Simulation summary

| Crystal | Method | Remark | Activation enthalpy of diffusion in the [12̄10] direction, including any defect formation enthalpy [eV] | Activation enthalpy of diffusion in the [101̄2̄] direction, including any defect formation enthalpy [eV] | Activation energy in the easiest direction minus the bulk value [eV] | Effective boundary activation energy with segregation, Qgb + E_seg, minus the bulk activation energy (lowest-Q direction) [eV] |
|---|---|---|---|---|---|---|
| grain-boundary diffusion of Mg along the (101̄1)[12̄10] symmetric tilt boundary of hcp Ru | RPBE | the same calculation in r2SCAN missed its lab check | 3.33 | 3.97 | -1.21 | -1.51 |